Calculations on the (001) face of Zr₄N₅ [C2/m, no. 12] (13.6 Å film) with r2SCAN meta-GGA yield an E_vac − EF of 3.4 eV.